Computed values

DFT (r2SCAN) predicts that a (1 1 0)-oriented tetragonal CuCo₄Sc₅ surface [P4/mmm, #123] (4.3-Å-thick slab) has a ⟨d_NN⟩ of 2.425 Å, a film thickness t from the outermost nuclear positions of 2.494 Å and a shortest interatomic distance of 2.401 Å.
r²SCAN+rVV10 predicts that orthorhombic NiBaO₂ [Cmcm, #63] has a calculated largest energy gap near the Fermi level of 0.975 eV and a calculated E_LUMO − E_HOMO of 0.975 eV.